Simulation summary

DFT-HSE06 predicts that a Ga vacancy near the interface of SiO2 on GaN(1-100) (3.4 Å into the GaN from interface 2, at a site bonded to 4 N) (remark: one site in one model; the defect moves or rebonds away from this site) has a net spin moment (charge state +2) of 1 μB, a shortest distance across the vacancy, N-N (charge state +2) of 1.35 Å and a largest Hirshfeld spin of one atom, on N (charge state +2) of 0.38 μB.
r²SCAN ΔSCF on r²SCAN+rVV10 geometries predicts that a Cl atom (bonded to Ta of the surface; one of 2 alike) of reacted GeCl4 (split into Cl2Ge (on Ta) and 2 × Cl (on Ta)) on bare cubic TaN(100), distorted (coverage 0.65 per nm²) (remark: not checked against measurements; the thin slab distorts; the surface is metastable, as it has a lower form; the slab is probably too thin, so it may be 0.4 eV off; other products may be lower) has a core-level Cl 2p3/2 binding-energy shift (relative to Cl bonded to Ge in gaseous GeCl4, after adding the adsorbate-free surface's work function) of -4.88 eV, an initial-state part of the Cl 2p3/2 shift (relative to Cl bonded to Ge in gaseous GeCl4, after adding the adsorbate-free surface's work function) of -2.55 eV and a final-state (screening) part of the Cl 2p3/2 shift (relative to Cl bonded to Ge in gaseous GeCl4, after adding the adsorbate-free surface's work function) of -2.33 eV.
harmonic transition-state theory on optB88-vdW//rev-vdW-DF2 predicts that the dissociation of adsorbed SiH$_2$OH into adsorbed SiHOH and H on Ru(10-11) (remark: the same calculation in rev-vdW-DF2 missed its lab check on barriers) has a log10 of the forward rate constant in s⁻¹ (200 °C) of 12.8, a log10 of the forward rate constant in s⁻¹ (300 °C) of 12.8, a log10 of the forward rate constant in s⁻¹ (400 °C) of 12.8 and a log10 of the backward rate constant in s⁻¹ (300 °C, per site at unit coverages) of 10.3.
RPBE predicts that diffusion of carbon along the Σ3 (112)[1-10] symmetrical tilt grain boundary in face-centered cubic iridium (remark: the same calculation in r2SCAN missed its lab check) has a segregation energy from its most stable site in bulk Ir (negative if bound) of -0.92 eV.
PBE0-D3(BJ) on r²SCAN+rVV10 geometries gives one CO2 molecule in As$_2$Se$_3$ (amorphous) (remark: not checked against measurements; a learned potential made the glass) a solution energy at the lowest site (from the free gas, negative if bound, median over 5 cells) of -0.28 eV.
DD-PBE0 predicts that interstitial O$_2$ in amorphous Ga-Zn-O (Ga:Zn = 1:2) (average over sites adjacent to voids) (remark: a learned potential made the glass; not checked against measurements, and a related check on crystals missed) has an effective correlation energy U of 0.06 eV.
r²SCAN+rVV10 gives the reaction SiH3* → SiH2* + H* (decomposition of an adsorbed fragment; the group's H moves to a surface Ge atom that is three or more bonds from its site, and its Si atom bonds to a surface Ge atom that is two bonds from its site) at the two atoms of one dimer (Ge-SiH3 and Sn-H) on otherwise clean Ge(001)-2×1 (2.56 nm² cell) (remark: a bare dimer is flat rather than buckled in some state) a length of the new H-Ge bond in the product of 1.54 Å and a length of the new Si-Ge bond in the product of 2.46 Å.
rev-vdW-DF2 predicts that a bilayer of MoSSe (S-Mo-Se from the bottom) on MoSSe (Se-Mo-S from the bottom) sliding from AbA BcB to AbA CaC stacking (at -4% biaxial strain, sites lettered from the bottom, anions in capitals) (remark: not checked against measurements) has a lattice constant (fixed at the lone layer's with this strain) of 3.099 Å, a change in the electrostatic potential step (vacuum above minus below) of 126.8 mV, a switchable 2D polarization (half the magnitude of the change in the vertical dipole per area) of 0.561 pC/m, a 2D elastic constant C11 of one layer of 171.0 N/m and a 2D elastic constant C12 of one layer of 35.3 N/m.